Calculated properties

compound & space group & functional & theoretical bandgap energy [eV] \\
\hline
RuCd6 & Fm-3m & HSE & 0.00 \\